r2SCAN + T-matrix and Boltzmann transport predicts that a B atom occupying an In lattice site in indium gallium zinc oxide (ZnInGaO₄) (space group No. 160) (ordered host, q = 0, B relaxes off-site to an interstitial-like position next to a vacancy, n_def = 1 × 10²⁰ cm⁻³) (remark: this method missed its lab check; the real, disordered material conducts heat much less well) has a mean phonon-defect scattering rate from the mass change alone (0.5 THz) of 0.012 ns⁻¹, a mean phonon-defect scattering rate from the mass change alone (1 THz) of 0.17 ns⁻¹, a mean phonon-defect scattering rate from the mass change alone (1.5 THz) of 0.85 ns⁻¹, a mean phonon-defect scattering rate from the mass change alone (2 THz) of 1.8 ns⁻¹, a mean phonon-defect scattering rate from the mass change alone (3 THz) of 13 ns⁻¹ and a mean phonon-defect scattering rate from the mass change alone (4 THz) of 31 ns⁻¹.